6-cation-layer unsupported (101) slab of anatase TiO2 (space group I41/amd), 2×1 cell, bare, 2 Sm_Ti + 1 V_O per 39 Å² cell, dopants in the second cation layer by one-shot HSE06 on r2SCAN+rVV10 orbitals and geometries (remark: the same calculation in r2SCAN+rVV10 missed its lab check) → samarium segregation energy relative to the mid-slab position, negative values favorable -0.218 eV per Sm
unsupported 6-cation-layer Hf0.5Zr0.5O2 (101) slab cleaved from the tetragonal P42/nmc phase, indices on the 3.6×3.6×5.2 Å cell, Hf/Zr in alternate planes, no passivation, 2 Sm_Hf and 1 V_O per 45 Å² supercell, dopants in the top cation layer by r2SCAN+rVV10 (remark: this method missed its lab check; the doped film is only metastable; the doped film is only metastable with the dopants in the middle; includes a rearrangement of a face with the dopants in the middle) → samarium segregation energy relative to the mid-slab position, negative values favorable -0.865 eV per Sm